First-principles data

crystal, space group, functional, computed electronic band gap [eV]
CdSnSe₂, No. 62, DD-r2SCANH with spin-orbit coupling, 2.33